First-principles data

We ran SevenNet-l3i5 (machine-learned potential) on the point defect Ba_La (7-fold site) in BiLa3O7 in Cmcm (1 in 12) and found that its substitution energy is 3.75 eV.
We ran HSE06 on the point defect Mn_Mg in Ru2MgGe2 in I4/mmm (1 in 5) (remark: doubtful: it includes the strain energy of another functional's geometry) and found that its substitution energy is 0.54 eV.
When the point defect I_Te (next to 2 Cd and 2 Mg) in Cd2MgSTe2 in Cm (1 in 12) is calculated with r²SCAN+D4, the substitution energy is 0.80 eV.
We ran TM on Pt substituting for Pd (12-fold site) in Pd5AgSi in P4/mmm (1 in 20) (remark: doubtful: it includes the strain energy of another functional's geometry) and found that its substitution energy is 0.20 eV.
We ran PBEsol on the point defect Zn_Si in TcSi in P213 (1 in 16) and found that its substitution energy is 1.75 eV.
We ran SOGGA on Au substituting for Cu in HfCuSn in P31m (1 in 9) (remark: doubtful: it includes the strain energy of another functional's geometry) and found that its substitution energy is -0.07 eV.
When the point defect Pb_In in Sn2InBr5 in Fmmm (1 in 4) is calculated with r²SCAN, the substitution energy is 1.11 eV.
When Ti substituting for In in Cu2TlInS4 in I-4 (1 in 4) is calculated with LDA (remark: doubtful: it includes the strain energy of another functional's geometry), the substitution energy is -1.21 eV.
We ran r²SCAN on Co substituting for Pt in HfRuPtSi2 in I-4m2 (1 in 5) and found that its substitution energy is 0.39 eV.
We ran N12 on the point defect Se_Cu in chalcopyrite copper gallium telluride (1 in 16) (remark: doubtful: it includes the strain energy of another functional's geometry) and found that its substitution energy is 1.88 eV.
When the point defect Sb_Ge (site 4 of 7) in Ge13C in I-4m2 (1 in 26) is calculated with PBEsol, the substitution energy is 0.88 eV.
We ran HSE06 on the point defect Ge_Ga in GaRu2Y5 in Fmmm (1 in 4) and found that its substitution energy is -0.53 eV.
When the point defect Cd_Bi (next to 3 Bi) in sulphotsumoite (Bi3Te2S) (1 in 18) is calculated with PET-OMat-S+D3(BJ) (machine-learned potential), the substitution energy is 0.82 eV.
When the point defect Zn_In in In2Pd5Ge in Pbam (1 in 8) is calculated with r²SCAN+SOC (remark: doubtful: it includes the strain energy of another functional's geometry), the substitution energy is 0.13 eV.
When the point defect Mn_Ir in Al3IrMg2 in R-3m (1 in 8) is calculated with MACE-MPA-0 (machine-learned potential), the substitution energy is 1.65 eV.
When the point defect Ba_Ca (next to 6 Ge) in InCaGe in P63/mmc (1 in 12) is calculated with PET-MAD-S 1.6 (machine-learned potential), the substitution energy is -0.31 eV.